DFT results

At the r2SCAN meta-GGA level, Ta$_8$W$_2$Ru [C2/m] shows an avg. Bader charge (Ta) of 0.39 e, an avg. Bader charge (W) of -0.85 e and an avg. Bader charge (Ru) of -1.42 e. At the r2SCAN meta-GGA level, potassium ruthenate [Pnma] shows an avg. Bader charge (K) of 0.88 e, an avg. Bader charge (Ru) of 2.05 e and an avg. Bader charge (O) of -0.95 e. At the r2SCAN+rVV10 level, Ta$_2$NbSe$_2$S$_4$ [P3m1] shows an avg. Bader charge (Ta) of 1.88 e, an avg. Bader charge (Nb) of 1.49 e, an avg. Bader charge (Se) of -0.73 e and an avg. Bader charge (S) of -0.95 e. At the r2SCAN meta-GGA level, Ti$_5$Ga$_3$ [P6$_3$/mcm] shows an avg. Bader charge (Ti) of 1.07 e and an avg. Bader charge (Ga) of -1.78 e.